Calculated properties

Task: estimate the HSE06 result for Mo_W with adjacent adsorbed H in monolayer 2H-WSe2 without substrate (remark: the same atoms are lower as another defect; such values missed their lab check).
Answer: (1+/0) donor level above the valence band 0.76 eV, donor ionization energy (1+/0) 1.32 eV, CTL (+1/0) w.r.t. vacuum -4.72 eV, acceptor ionization energy (0/1-) 1.71 eV, (0/1-) acceptor level below the conduction band 0.37 eV and CTL (0/-1) w.r.t. vacuum -3.77 eV